| compound | space group | system | theory | remark | result |
|---|---|---|---|---|---|
| hydroxylated (101) face of α-cristobalite SiO2 with 4.9 OH nm⁻² present as single silanols | - | band of the rock of CH3 bonded to Si (mixed with the antisymmetric Si-C stretch of CH3 bonded to Si; the 3rd highest in wavenumber of 3 such; 2 modes per cell) at the reacting site before the step O-SiMe3* + ZrCl4 → O-ZrCl3* + SiMe3Cl (earlier: SiMe3(NMe2) binds at O-H and loses NMe2 as HNMe2), 1.6 nm² supercell | r2SCAN+rVV10 | such values missed their lab check in r2SCAN+rVV10; less sure, as it couples to atoms that were held | mean harmonic wavenumber weighted by IR intensity 666 cm-1; harmonic wavenumber after deuteration (H → D) 502 cm-1 |
| o-HfO2 | Pca21, no. 29 | defect pair of an Y substitutional on Hf and the H interstitial (Y_Hf–H_i), charge 0, C1 symmetry, local vibrational mode: the highest of 2, mainly a stretch of O-H | HSE06 at r2SCAN's lattice | - | harmonic frequency ω 3662 cm-1 |
| bare ruthenium (0001) substrate | - | band of the Ru-F stretch of F bonded to Ru and W (mixed with the skeletal bend at W bonded to five F and three Ru; one mode per cell) at the reacting site before the step WF5* → WF4* + F* (earlier: WF6 dissociates at its bond to F), 1.0 nm² supercell | rev-vdW-DF2 | such values missed their lab check in r2SCAN+rVV10 | harmonic frequency ω 306 cm-1 |